DFT results

[r2SCAN with semicore states] In-Ga-Zn oxide (amorphous, 4:1:1 metal atomic ratio), In atom (bonded to 6 O at 2.12 to 2.28 Å) (the higher in coupling of 2 such), defect-free, quenched sample 6 (remark: such values missed their lab check, which had only other elements; a learned potential made the glass): quadrupole coupling C_Q of ¹¹⁵In = 180 MHz
[ωB97M-V//r2SCAN+rVV10] hydroxyl-terminated β-Ga₂O₃(010), 5.8 terminal OH and 5.8 bridging OH per nm², reaction O-H* + GaBr3 → O-GaBr2* + HBr (first ligand exchange), 1.37 nm² cell (remark: not checked against measurements): adsorption energy before reaction (negative if bound) = -1.86 eV, reaction energy (from the separated reactants to the separated products) = -0.72 eV, reaction energy (from the separated reactants to the separated products, at the best site found) = -1.22 eV, reaction energy (from the separated reactants to the adsorbed products, before desorption) = -1.05 eV, desorption energy of the gaseous product = 0.33 eV
[r2SCAN+rVV10] niobium adatom on gold (111) (remark: this method missed its lab check on barriers; the adatom is metastable, as it's lower once it enters or rearranges the surface): hopping diffusion barrier in the easiest direction = 0.031 eV, barrier for exchange with a surface atom = 0.253 eV
[HSE06 ΔSCF on r2SCAN geometries] 4H-SiC in P63mc, Be on Si's site next to Mg on Si's site, 4H polytype, charge -2, on the Si site with 4 C at 1.88 to 1.89 Å, atom: C with 1 Be at 1.77 Å, 2 Si at 1.84 to 1.85 Å and 1 Mg at 2.18 Å, 1.8 Å from the defect (remark: such values missed their lab check; the ground state's spin is unsure; less sure, as charge may have moved towards the hole): core-level C 1s binding-energy shift (relative to the same site in the perfect crystal) = -1.40 eV, core-level C 1s binding-energy shift (relative to the mean over C's sites in the perfect crystal) = -1.43 eV
[rev-vdW-DF2//r2SCAN+rVV10] clean platinum (111) surface, reaction Et* + H* → C2H6 (ligand's removal by adsorbed hydrogen; following C2H6 → Et* + H*), 1.07 nm² cell (remark: not checked against measurements; its electronic state is in doubt): reaction energy (to the separated products) = 0.43 eV, reaction energy (to the adsorbed products, before desorption) = 0.15 eV, desorption energy of the gaseous product = 0.28 eV
[r2SCAN ΔSCF on r2SCAN+rVV10 geometries] amorphous Al₂O₃ with a surface OH density of 7.2 nm⁻², C atom (in a molecule with no bond to the surface; bonded to H, 2 C and Mo; one of 12 alike) of intact adsorbed Mo(C6H6)2, coverage 0.90 per nm² (remark: its lab check passed, but had no case like this; one small patch, and a learned potential made the glass; the surface is metastable, as it has a lower form): core-level C 1s binding energy (from the vacuum level of the adsorbate-free surface, calibrated to one measured line) = 289.25 eV
[B3LYP-D4/C-PCM] third intermediate in the aqueous cleavage of the Si-Si bond of SiF3-Si(SiH3)2GeH3 (a cluster model of SiGe) by F⁻, 3 further explicit waters, etchant at 1 mol/L, associative path; at this point: with the bond broken and a new group on the center: Si-Si distance (bond to the leaving group) = 5.256 Å, Si-O distance (new bond) = 1.707 Å, angle between the new bond and the bond to the leaving group = 39 degrees
[HSE06 on r2SCAN+rVV10 geometries] polar orthorhombic (Pca21) HfO₂ with Al on 3.12% of the cation sites and H on 1.56% of the anion sites, stress-free, one quasi-random Hf31AlO63H cell, uniform polarization reversal with oxygen crossing the cation planes, through Pbcm (remark: not checked against measurements): switching barrier = 193.6 meV per formula unit
[RPBE//rev-vdW-DF2] reaction HfHCpN* → HfH(Cp)* + N* on Hf/N-terminated HfN(100) (remark: this method puts whole depositions too far uphill): reaction energy (each species adsorbed separately) = 2.51 eV
[r2SCAN with semicore states] amorphous In-Zn mixed oxide with a molar In-to-Zn ratio of 2:1, O atom (bonded to 3 In at 2.03 to 2.13 Å), defect-free, quenched sample 6 (remark: such values missed their lab check; a learned potential made the glass): quadrupole coupling C_Q of ¹⁷O = 4.86 MHz
[r2SCAN+rVV10] OH-covered monoclinic HfO₂(-111) (2.3 terminal OH nm⁻², 2.3 bridging OH nm⁻²), band of the bend of OH bonded to two Hf (mixed with the Hf-O stretch of OH bonded to two Hf; the 4th highest in wavenumber of 4 such; one mode per cell) at the reacting site after the step O-HfCl3* + H2O → O-HfCl2(OH)* + HCl (earlier: HfCl4 binds at O-H and loses Cl as HCl), 1.3 nm² cell (remark: the product may have lower forms): share of the named motion in the band = 57 %
[rev-vdW-DF2] the reaction CH3CH2I* → CH2CH2I* + H* on Mo(110) precovered with 4.5 N(CH3)2 per nm², 1.12 nm² cell (remark: the layer rearranges into a higher form than its reference, and a lower one may exist; a lower path, on which other bonds change too, may exist; a reactant or product has no intact minimum): C-H distance in the transition state (breaking bond) = 1.47 Å, magnitude of the transition state's imaginary frequency (rigid slab) = 1057 cm-1, net Bader charge on the adsorbate in the transition state = -0.48 e, zero-point correction to the forward barrier = -0.15 eV
[DFT (PBEsol)] Cu Σ5 (001) twist GB (fcc) with B, one solute atom per 0.64 nm² (remark: the same calculation in r2SCAN missed its lab check): segregation energy from an interstitial site in bulk Cu (negative if bound) (most stable site) = -1.63 eV
[TASK] a regular O atom (as a self-trapping site) near the interface of amorphous HfO2 on amorphous InGaZn4O7, 3.6 Å into the amorphous HfO2 from interface 2, at a site bonded to 3 Hf (remark: one site in one model; not converged with the cell's size; the same calculation in HSE06 missed its lab check): effective correlation energy U (charge +1) = 0.27 eV
[ωB97M-V/C-PCM//B3LYP-D4] the aqueous cleavage of the Ge-Ge bond of Ge(GeH3)(OH)2-GeH3 (a cluster model of germanium) by HF2⁻, 4 further explicit waters, etchant at 1 mol/L, an alternative to the lowest path found, direct path with no adduct (remark: this method missed its lab check; ωB97M-V's barriers for Ge and SiGe are far above those from measured etch rates): Gibbs energy barrier at 25 °C (largest rise from the reactants or any minimum reached first) = 111.9 kJ/mol
[DFT (r2SCAN)] amorphous In-Ga-Zn oxide (In:Ga:Zn = 1:4:1), O atom (bonded to 3 Ga; 2.84 Å from the defect) at interstitial H (charge -1; as H on metal; nearest metals Ga at 1.6 Å, Zn at 2.4 Å, Ga at 2.8 Å, Zn at 2.9 Å and Ga at 3.0 Å) (remark: not checked against measurements; a learned potential made the glass; usually not the lowest form at this charge; without the cell's charged background, about 0.2 eV higher per unit of positive charge; with the core hole its sign may differ): initial-state O 1s binding-energy shift (relative to its element's mean in the defect-free film) = 0.02 eV, initial-state O 1s binding-energy shift (relative to the same atom without the defect) = -0.06 eV